When trigonal Al3ScB2N6 in No. 156 (P = 16 GPa) is calculated with GW (G0W0 from PBE), the theoretical smallest direct gap is 4.634 eV. When monoclinic GaAlIn2Se6 in No. 8 is calculated with MACE-MPA-0+D3(BJ) (machine-learned potential), the volume is 24.3 Å³ per atom. When trigonal Sn3SiC2 in No. 156 (P = 4 GPa) is calculated with rVV10, the change in volume is -6.463 %. When tetragonal Hf2YKO6 in No. 121 is calculated with PBE+U, the hole mass (harmonic mean over directions) is 1.237 m_e. When Mo2Ni in Fm-3m (at 3 GPa) is calculated with PET-OMat-S (machine-learned potential), the volume is 15.6 Å³ per atom. We ran SevenNet-l3i5+D3(BJ) (machine-learned potential) on rhombohedral ScLa5O9 in No. 146 and found that its elastic constant C44 is 48.91 GPa, its Poisson's ratio (Hill average) is 0.350, its longitudinal speed of sound in a polycrystal is 4.510 km/s, its transverse speed of sound in a polycrystal is 2.164 km/s and its elastic Debye temperature is 289.0 K. We ran MACE-MPA-0 (machine-learned potential) on trigonal MoZrN2 in No. 164 (uniaxially strained by +1% along [1-100]) and found that its energy relative to the unstrained cell is 0.861 meV/atom and its uniaxial stress, positive in tension is 2.378 GPa. We ran PET-OMat-S (machine-learned potential) on rhombohedral In3ScB3 in No. 160 and found that its volume is 21.2 Å³ per atom. We ran PBEsol on monoclinic In6PAs5 in No. 8 (biaxially strained by -4.5% in the (100) plane, cell otherwise fixed) and found that its energy relative to the unstrained cell is 49.36 meV/atom and its mean in-plane stress, positive in tension is -7.016 GPa. We ran PBEsol on Pb2HgF6 in I4/mmm and found that its lattice constant a is 4.525 Å, its lattice constant c is 14.07 Å, its density is 8.405 g/cm³ and its mean distance to the nearest neighbour is 2.321 Å. We ran optB88-vdW on hexagonal WNbS4 in No. 187 and found that its formation energy is -1.14 eV per atom. When orthorhombic Ni3PtGe4 in No. 65 (P = 6 GPa) is calculated with PBEsol, the volume is 12.9 Å³ per atom. We ran PBEsol on Ca2VN3 in C2/c (+2.25% biaxial strain in the (001) plane) and found that its longest distance from V to its first shell of neighbours is 1.864 Å and its strain normal to the (001) plane is -1.265 %. When monoclinic NbTi4N5 in No. 12 (biaxially strained by +2% in the (010) plane, cell otherwise fixed) is calculated with r2SCAN, the mean distance to the nearest neighbour is 2.139 Å, the shortest distance from Ti to its first shell of neighbours is 2.120 Å and the longest distance from Ti to its first shell of neighbours is 2.186 Å. When rhombohedral Ni2Al3 in No. 166 is calculated with PET-OMat-S (machine-learned potential), the volume is 13.6 Å³ per atom. When a sheet of Ga2Se2Te (on the lattice of Sb2Se2Te) is calculated with revPBE (remark: doubtful), the work function is 5.11 eV. We ran PBE0 on monoclinic Th2N2BrCl in No. 11 and found that its theoretical band gap is 4.40 eV. We ran PBEsol on trigonal Sn2HfSiO8 in No. 156 and found that its hole mass (harmonic mean over directions) is 3.277 m_e. When triclinic TaSbO5 in No. 1 (67% unlike-species pairs, P1 ordering) is calculated with WC, the theoretical band gap is 1.57 eV. When monoclinic Ga4PAs3 in No. 6 is calculated with PBEsol, the volume is 22.0 Å³ per atom. When Si5GeP8 in Pm (-3% biaxial strain in the (010) plane) is calculated with PBE+D3, the density of states within about 0.4 eV of the Fermi level is 0.110 states/eV per atom. When orthorhombic GaB3N3As in No. 25 is calculated with PBE+D3(BJ) (remark: doubtful), the hole mass (harmonic mean over directions) is 0.395 m_e. When trigonal GaAuSeTe in No. 156 (P = 2 GPa) is calculated with PET-OMat-S (machine-learned potential), the volume is 27.8 Å³ per atom. When ScGe2SbTe5 in P3m1 (+1.2% uniaxial strain along [11-20]) is calculated with rev-vdW-DF2, the lattice constant a is 4.218 Å, the lattice constant c is 17.00 Å, the density is 5.979 g/cm³, the mean distance to the nearest neighbour is 2.924 Å, the shortest distance from Te to its first shell of neighbours is 2.886 Å and the longest distance from Te to its first shell of neighbours is 3.269 Å.